PBEsol gives LaYTa2O8 in C2 a ρ of 7.754 g/cm^3, a nearest-neighbor distance averaged over all atoms of 1.978 Å, an a-axis lattice constant of 7.052 Å, a unit-cell parameter b of 11.13 Å, a c lattice constant of 5.086 Å and a cell angle beta (conventional cell) of 129.6 deg. PBEsol predicts that hexagonal BaSrMn2O6 in #187 (remark: not the ground state) has a ρ of 5.546 g/cm^3, a nearest-neighbor distance averaged over all atoms of 2.074 Å, an a-axis lattice constant of 5.550 Å, a c lattice constant of 4.836 Å, an average distance d_avg from Ba to the 12 nearest atoms of 2.880 Å and an average distance d_avg from Sr to the 12 nearest atoms of 2.878 Å. LDA gives orthorhombic NbV3O8 in #21 a ρ of 4.712 g/cm^3, a nearest-neighbor distance averaged over all atoms of 1.903 Å, an a-axis lattice constant of 5.322 Å, a unit-cell parameter b of 9.299 Å, a c lattice constant of 5.323 Å and an average distance d_avg from Nb to the 6 nearest atoms of 1.965 Å. PBE+D3(BJ) predicts that monoclinic Bi4Se3SCl4 in #6 has a ρ of 6.367 g/cm^3, a nearest-neighbor distance averaged over all atoms of 2.806 Å, an a-axis lattice constant of 7.223 Å, a unit-cell parameter b of 3.999 Å, a c lattice constant of 11.26 Å and a cell angle beta (conventional cell) of 90.31 deg. PBEsol gives rhombohedral GaInO3 in #148 a ρ of 6.942 g/cm^3, a nearest-neighbor distance averaged over all atoms of 1.986 Å, an a-axis lattice constant of 5.233 Å, a c lattice constant of 14.07 Å and an average distance d_avg from In to the 6 nearest atoms of 2.186 Å. PBE gives triclinic BAl5N6 in #1 a ρ of 3.145 g/cm^3, a nearest-neighbor distance averaged over all atoms of 1.745 Å and an average distance d_avg from B to the 4 nearest atoms of 1.812 Å. PBE gives orthorhombic In2GaAlP4 in #38 a ρ of 3.977 g/cm^3, a nearest-neighbor distance averaged over all atoms of 2.445 Å, an a-axis lattice constant of 4.043 Å, a unit-cell parameter b of 8.085 Å, a c lattice constant of 11.50 Å and an average distance d_avg from Ga to the 4 nearest atoms of 2.414 Å. PBE+D3(BJ) gives TiNbS4 in P-1 a ρ of 4.116 g/cm^3, a nearest-neighbor distance averaged over all atoms of 2.425 Å and an average distance d_avg from Nb to the 6 nearest atoms of 2.455 Å. PBEsol gives cubic NbIn3N4 in #221 a ρ of 8.363 g/cm^3, a nearest-neighbor distance averaged over all atoms of 2.305 Å, an a-axis lattice constant of 4.610 Å, an average distance d_avg from In to the 6 nearest atoms of 2.305 Å and an average distance d_avg from Nb to the 6 nearest atoms of 2.305 Å. PBE+D3(BJ) predicts that HfZrSn2S4Se4 in C2/m has a ρ of 5.576 g/cm^3, a nearest-neighbor distance averaged over all atoms of 2.609 Å, an a-axis lattice constant of 11.82 Å, a unit-cell parameter b of 7.420 Å, a c lattice constant of 8.621 Å and a cell angle beta (conventional cell) of 131.5 deg. LDA predicts that Ga4Al3InSb8 in R3m has a ρ of 5.243 g/cm^3, a nearest-neighbor distance averaged over all atoms of 2.635 Å, an a-axis lattice constant of 8.653 Å, a c lattice constant of 21.23 Å, an average distance d_avg from Al to the 4 nearest atoms of 2.642 Å and an average distance d_avg from In to the 4 nearest atoms of 2.739 Å. r²SCAN gives orthorhombic BAlIn2Sb2As2 in #38 a ρ of 5.291 g/cm^3, a nearest-neighbor distance averaged over all atoms of 2.430 Å, an a-axis lattice constant of 4.180 Å, a unit-cell parameter b of 8.243 Å, a c lattice constant of 12.04 Å and an average distance d_avg from Al to the 4 nearest atoms of 2.556 Å.